Compound & Symmetry & Method & Remark & Energy relative to the composition-weighted average of Ba$_{2}$SrTi$_{3}$O$_{9}$ and Ba$_{2}$SrHf$_{3}$O$_{9}$ in their Cmmm forms [meV/atom] \\
\hline
Ba2SrHf2TiO9 & Cmmm & rSCAN & doubtful: it includes the strain energy of another functional's geometry & 5.102 \\